DFT results

[r2SCAN+U] Ca3Ti5O12 (space group R-3c): lowest optical vibration = 110 cm⁻¹
[r2SCAN+U] pseudobrookite Fe2TiO5: lowest optical vibration = 127 cm⁻¹
[r2SCAN+U] calcite-type VBO3: lowest optical vibration = 249 cm⁻¹
[r2SCAN+rVV10] Pb4SnTe5 (space group R-3m): lowest optical vibration = 28 cm⁻¹, highest vibration at Γ, with the longitudinal shift = 130 cm⁻¹
[r2SCAN+U] Mg3FeSi2O8 (space group Pmc21): lowest optical vibration = 85 cm⁻¹
[r2SCAN+U] Cu2Ti3O8 (space group C2/m): lowest optical vibration = 95 cm⁻¹
[r2SCAN+U] MgV4O10 (space group Amm2): lowest optical vibration = 76 cm⁻¹